Q: What does GGA-PBEsol give for a neutral Cu antisite on the Zn site (CuZn) (site 3 of 3) in monoclinic InZn6Cu6 (space group C2/m, monoclinic) (supercell size: 26 atoms, reference: pure elements)?
A: The E_form is 0.24 eV.

Q: What does MACE-MPA-0 (machine-learned potential) give for tetragonal Al3Mn (space group P42/mnm, tetragonal)?
A: The compression modulus is 92 GPa.

Q: What does SevenNet-0 (machine-learned potential) give for MgHgZnTe3 (space group Cm)?
A: The polycrystalline shear modulus in the Voigt-Reuss-Hill approximation is 12.05 GPa, the E_VRH is 32.63 GPa, the Poisson's ratio νH in the Hill approximation is 0.354, the polycrystalline longitudinal sound velocity is 3.099 km s⁻¹, the transverse wave speed cT in a polycrystalline solid is 1.472 km s⁻¹ and the elastic-constant Debye temperature TD is 152.9 K.

Q: What does r²SCAN give for the (010) surface of orthorhombic iridium monosilicide (film 6.5 angstroms in thickness)?
A: The mean NN distance is 2.316 Å, the film thickness (nucleus to nucleus) is 4.681 Å and the shortest interatomic distance d_min is 2.307 Å.

Task: estimate the HSE06+D3 result for trigonal LaH2I (space group P-3m1, trigonal).
Answer: unit-cell edge length a 4.087 Å and c-axis lattice parameter 11.51 Å

Task: estimate the r²SCAN result for a neutral vacant Sb site (VSb) (9-fold site) in trigonal Cu6CaSb4 (space group P3, trigonal) (33-atom supercell).
Answer: electronic density of states near the Fermi level (within about 0.4 eV) 0.354 states/eV per atom

Q: What does GGA-PBEsol give for orthorhombic Ga2Al3NP4 (space group Imm2, orthorhombic)?
A: The volume per atom is 18.0 Å³/atom.

Q: What does PBEsol+DMFT give for tetragonal V2ZnO4?
A: The largest paramagnetic-state d-shell local moment at long times is 1.877 Bohr magnetons and the largest unscreened (instantaneous) d-shell local moment is 2.128 Bohr magnetons.

Task: estimate the HSE result for Al4PAs3 (space group P3m1).
Answer: computed largest gap near EF 2.363 eV and computed gap between the highest occupied and lowest unoccupied levels 2.363 eV

Task: estimate the GGA-PBEsol result for tetragonal Ni4Pd (space group I4/m, tetragonal).
Answer: second-order elastic constant C13 185.3 GPa, second-order elastic constant C33 291.4 GPa, second-order elastic constant C44 127.2 GPa, maximum local spin moment 0.692 Bohr magnetons, Poisson's ratio νH in the Hill approximation 0.319 and polycrystalline longitudinal sound velocity 5.837 km s⁻¹

Q: What does PET-OMat-S (machine-learned potential) give for a Zn-for-In substitution (ZnIn) in rhombohedral Ga2InBAs4 (space group R3m, rhombohedral) (substituted fraction x = 1/4)?
A: The energy of substitution is -0.40 eV.

Q: What does r²SCAN give for a neutral Pt antisite on the Au site (PtAu) in tetragonal Au4Pt5 (space group I4/mmm, tetragonal) (27-atom supercell) (remark: doubtful)?
A: The electronic density of states near the Fermi level (within about 0.4 eV) is 0.978 states/eV per atom.

Task: estimate the DFT-LDA result for cubic Mg6SiCTe2 (space group Fm-3m, cubic) (remark: doubtful).
Answer: εs 64.4

Q: What does PBEsol+DMFT give for Pb substituting for Ta in Ta2Co (space group I4/mcm) (25% Pb)?
A: The largest paramagnetic-state d-shell local moment at long times is 0.134 Bohr magnetons and the largest unscreened (instantaneous) d-shell local moment is 1.439 Bohr magnetons.

Task: estimate the DFT-LDA result for the (11-20) surface of BaSiF6 (space group R-3m) (10.8 Å film).
Answer: EA 1.57 eV

Task: estimate the GGA-PBEsol result for a neutral Y vacancy in SrYPt2P2 (space group P-3m1) (24-atom cell).
Answer: electronic density of states near the Fermi level (within about 0.4 eV) 0.540 states/eV per atom

Task: estimate the BEEF-vdW result for an Al-for-Sb substitution (AlSb) in trigonal Pd6Ge2Sb (space group P31m, trigonal) (substituted fraction x = 1/6) (remark: doubtful: it includes the strain energy of another functional's geometry).
Answer: energy of substitution -1.32 eV

Task: estimate the MS1 result for a neutral Zr self-interstitial (Zr_i) in hexagonal Ga2Pd4ZrSc (space group P-6m2, hexagonal) (supercell size: 32 atoms, reference: pure elements) (remark: doubtful: it includes the strain energy of another functional's geometry).
Answer: E_form 0.40 eV

Q: What does r2SCAN+SOC give for the (110) surface of monoclinic AgAu4 (space group C2/m, monoclinic) (film 3.4 angstroms in thickness) (remark: doubtful)?
A: The E_vac − EF is 5.04 eV.

Task: estimate the r2SCAN+SOC result for the (110) surface of orthorhombic titanium monoselenide (space group Pnma, orthorhombic) (film 9.0 angstroms in thickness).
Answer: E_vac − EF 4.02 eV

Task: estimate the r2SCAN+D3(BJ) result for a neutral Al vacancy (site 1 of 2) in In3Al2P5 (space group Cm) (30-atom cell, from the pure elements).
Answer: E_form 4.61 eV

Task: estimate the BLYP result for SnZn2Sb2 (space group I4cm) (remark: doubtful: it includes the strain energy of another functional's geometry).
Answer: E_f 0.16 eV atom⁻¹

Q: What does PBEsol+SOC give for Co substituting for Sn in cubic BaSnO3 (space group Pm-3m) (1 in 8)?
A: The total magnetic moment per cell is 4.909 Bohr magnetons, the maximum local spin moment is 2.988 Bohr magnetons and the magnitude of the largest atomic orbital magnetic moment is 0.077 Bohr magnetons.

Q: What does r²SCAN give for a Hf-for-U substitution (HfU) in tetragonal USbTe (space group P4/nmm, tetragonal) (substituted fraction x = 1/8)?
A: The energy of substitution is 1.24 eV.